First-principles data

* reaction Ru(chd)(CO)3* → Ru(CO)3* + chd* on Ru(0001) precovered with 1.3 chd per nm², 1.59 nm² cell, chd: 1,3-cyclohexadiene: optB88-vdW//rev-vdW-DF2 (remark: the same calculation in rev-vdW-DF2 missed its lab check on clean surfaces' barriers; the search may have missed a lower arrangement of the layer) activation energy from the adsorbed reactant 1.18 eV, ETS relative to the gas-phase reactant -2.27 eV
* bare W(110) surface, reaction SiMe3(NHSiMe3) → C6H18NSi2* + H* (by C-H scission; SiMe3(NHSiMe3) = hexamethyldisilazane), cell footprint 1.13 nm², gas pressure set to 10 Pa: transition-state theory on optB88-vdW//r2SCAN+rVV10 (remark: r2SCAN+rVV10 missed its lab check on sticking probabilities) Arrhenius activation energy of the reaction from the adsorbed state at 250 °C 0.27 eV, log10 of the rate constant from the adsorbed state in s⁻¹ at 250 °C 9.9, log10(k_rev/s⁻¹) at 250 °C -2.1, log10 of the fraction of impinging molecules that react at 250 °C -2.5
* a-SiO₂ with chemisorbed Mo(NMe2)3 (OH: 4.1 nm⁻², bound through O, formed from Mo(NMe2)4 + O-H* with HNMe2 released), reaction Mo(NMe2)3* + H2 → MoH(NMe2)2* + HNMe2, cell footprint 1.45 nm², gas pressure set to 10 Pa: transition-state theory on r2SCAN+rVV10 (remark: not checked against measurements; a structure isn't fully relaxed; one patch of a glass that a learned potential made; the slab has a lower form) log10(k_rev/s⁻¹) at 250 °C 8.1, Arrhenius activation energy of the gaseous product's desorption step, 250 °C 0.61 eV, base-10 logarithm of the Arrhenius A factor for release of the gaseous product from the surface, in s⁻¹, at 250 °C 17.9, log10 of the desorption rate constant of the gaseous product in s⁻¹ at 250 °C 12.0, log10 of the fraction of impinging molecules that react at 250 °C -10.9
* Cu2O(100) with 5.6 bridging OH per nm² (a model of copper's native oxide), reaction O-H* + Ru(tmm)(CO)3 → O-Ru(CO)3(tmm·H)* (Ru(tmm)(CO)3 = tricarbonyl(trimethylenemethane)ruthenium) at a full inhibitor layer of butylphosphonic acid (bound by BuPO3H2 + OH* → PC4H10O3* + H2O; 5.6 per nm²), less one molecule per cell,, 1.43 nm² cell, gas at 10 Pa: transition-state theory on r2SCAN+rVV10 (remark: not checked against measurements; from a constrained structure, not a true saddle; the final products' energy is unknown; the reference layer relaxed to a lower form; with estimated vibrations) lg(r_net / s⁻¹) per site, competing pathways excluded, T = 150 °C -53.6, lg(r_net / s⁻¹) per site, competing pathways excluded, T = 250 °C -43.5, lg(r_net / s⁻¹) per site, competing pathways excluded, T = 350 °C -36.6
* amorphous In-Zn mixed oxide with a molar In-to-Zn ratio of 1:3, O atom (of a hydroxyl; neighbours Zn at 1.98 Å (which has 4 O), Zn at 2.09 Å (4 O), Zn at 2.13 Å (5 O); H at 1.026 Å; 1.03 Å from the defect) at interstitial H (charge +1; as a hydroxyl; nearest metals Zn at 2.3 Å, Zn at 2.3 Å, Zn at 2.5 Å, Zn at 2.5 Å and In at 2.6 Å), broadening width 1 eV, energies corrected to reproduce the experimental peak in ZnO: r2SCAN with a full core hole (remark: not checked against measurements; a learned potential made the glass) absorption cross-section at the only O K-edge peak 1.57 Mb
* Ge-H oxidation of GeH₃-H by HO₂⁻(aq), oxidation in a single elementary step, 1 molar etchant, 3 more waters included explicitly: ωB97M-V/SMD//B3LYP-D4 (remark: this method missed its lab check; probably too high, as this functional overestimates saddles with a long O-O bond) electronic energy of the transition state relative to the separated reactants (Ge-O forms, H-O forms, Ge-H breaks, O-O breaks and H transfer) 105.8 kJ/mol
* Al₇BN₈ (space group Cm), W substitutional on Al (W_Al), alloy with ordered site occupancy, 4b crystallographic site with 4 adjacent nitrogen atoms, 1.90 Å away on average: HSE06 hybrid DFT max. stable charge state q 3 e
* gas-phase reaction HfI → Hf + I: a collision-limit estimate on r2SCAN-D4//PBE0-D3(BJ) (remark: not checked against measurements; spin-orbit coupling is treated only roughly; the program warned about an electronic state) upper limit of log10 k∞ (k∞ in s⁻¹) at 200 °C -20.0, upper limit of log10 k∞ (k∞ in s⁻¹) at 300 °C -14.0, upper limit of log10 k∞ (k∞ in s⁻¹) at 400 °C -9.8